First-principles data

crystal & space group & functional & total magnetic moment per atom [μ_B/atom] \\
\hline
tetragonal VTlNa$_2$O$_4$ & #121 & r2SCAN & 0.0 \\
double perovskite Ba2CdWO6 & Fm-3m & PBE0 & 0.0 \\
trigonal MnRb$_2$Br$_6$ & #164 & r2SCAN+U & 0.0 \\
KLaSe4 & P4/nbm & PBE & 0.0 \\